Calculated properties

formula  space group  method  remark  energy of mixing from BaSrSi and BaSrGe in the F-43m structure [meV/atom]
cubic ordered BaSrSi<sub>0.25</sub>Ge<sub>0.75</sub>  P-43m, no. 215  PBEsol+D3(BJ)  doubtful: it includes the strain energy of another functional's geometry  0.216
tetragonal ordered BaSrSi<sub>0.5</sub>Ge<sub>0.5</sub>  P-4m2, no. 115  RPA@r2SCAN  -  -1.073